DFT results

gaseous IrCp(C4H6), name: (butadiene)(cyclopentadienyl)iridium
functional: ωB97M-V//ωB97X-D3(BJ)
remark: the ion is at best metastable
Ir 5d component of the MO hosting the attached electron after anion rearrangement: 54 %
C 2p component of the MO hosting the attached electron after anion rearrangement: 35 %
r.m.s. radius of the captured electron's orbital in the anion after structural rearrangement: 1.9 Å